Task: estimate the r2SCAN on HSE06 geometries result for a substitutional tungsten impurity at the indium site adjacent to an indium vacancy (WIn–VIn) in monoclinic IGZO [P2/m] (row-ordered Ga/Zn, charge state +1, S = 1/2, at the In site (6 O, average distance 2.19 Å) and the In site (6 O, average distance 2.19 Å), approximately C1 symmetry).
Answer: spin population summed over all Ga atoms 0.00 electrons, spin population summed over all In atoms -0.01 electrons, spin population summed over all O atoms 0.99 electrons, spin population summed over all W atoms 0.00 electrons and spin population summed over all Zn atoms 0.03 electrons